At the PBEsol level, GaO4Sb (F-43m) shows a static dielectric constant of 6.8. According to r²SCAN+D4, I3Li7O2 (I4/mmm) has a cell volume per atom of 16.7 Å^3/atom. According to PBEsol+DMFT, Cr2Fe3CoGa2C2 (Fmmm) has a maximum long-time d-shell magnetic moment in the paramagnetic phase of 1.188 μB, a largest instantaneous d-shell magnetic moment of 2.286 μB and a QP mass enhancement of 2.859. At the vdW-DF3-opt1 level, SnZn2Zr2 (Cmmm) shows an enthalpy of formation of -0.44 eV atom⁻¹. According to LDA, Ag2GeMgSe2Te2 (C2) has a cell volume per atom of 27.3 Å^3/atom. According to vdW-DF3-opt1, Mg2S2SeTeZn2 (Pm) has a hole effective mass m_h* harmonically averaged over directions of 0.381 m0 and a mixing enthalpy with respect to Pm Zn4S2SeTe and Pm Mg4S2SeTe of -1.119 meV atom⁻¹. At the PBEsol level, BrCl5Rb2Te (Cm) shows a hole effective mass m_h* harmonically averaged over directions of 1.839 m0, a Voigt–Reuss–Hill shear modulus of 3.88 GPa, a Hill Young's modulus E_H of 10.37 GPa, a highest Gamma-point phonon wavenumber of the calculated cell of 271.9 cm⁻¹, a mixing enthalpy with respect to I4/m Rb2TeBr6 and I4/m Rb2TeCl6 of 2.400 meV atom⁻¹ and a ν_H of 0.336. At the M06-SX level, S2Se4Sn2Zr (P3m1) shows a calculated smallest valence-to-conduction band gap at the same k-point of 1.884 eV. According to DD-RSH-CAM+SOC, CdZn5S4Se2 (P3m1) has a calculated VBM–CBM gap of 2.17 eV. According to PBEsol, Ag3F7Sn (Cm) has a softest optical mode frequency at q = 0 (negative if unstable) of 25.41 cm⁻¹. According to DD-r²SCANH, AlF6RbSn (P1) has a calculated VBM–CBM gap of 8.13 eV. At the HSE06 level, N2Ti3 (R-3c) shows an enthalpy of formation of -1.57 eV atom⁻¹. According to PBEsol, Cd2MgO3 (P-3m1) (-0.75% equibiaxial strain in (0001)) (remark: without LO-TO splitting) has a highest phonon wavenumber at q = 0 (without LO–TO splitting) of 503 cm⁻¹. According to SevenNet-l3i5+D3(BJ) (machine-learned potential), Sr2SnPbO6 (Cm) has a transverse wave speed c_T in a polycrystalline solid of 2.121 km s⁻¹ and a θ_D from the mean sound velocity of 282.9 K. According to EAM (force field), PdPtAuCu2 (Cm) (remark: without LO-TO splitting) has a highest phonon wavenumber at q = 0 (without LO–TO splitting) of 202 cm⁻¹. At the PET-MAD-S 1.6 (machine-learned potential) level, Mg8OTe7 (P3m1) shows a transverse wave speed c_T in a polycrystalline solid of 1.932 km s⁻¹ and a θ_D from the mean sound velocity of 208.5 K.